Within r²SCAN on r²SCAN+rVV10 geometries, a free-standing (110) film of 4 cation layers cut from rutile (P42/mnm) TiO2 (2×1 cell, with 2 HF taken up on each face per 38 Å² cell) (remark: not checked against measurements; these methods wrongly put other TiO2 phases below rutile) is found to have an energy relative to the bulk rutile (P42/mnm) phase and free HF at 0 K of -141.9 meV per cation.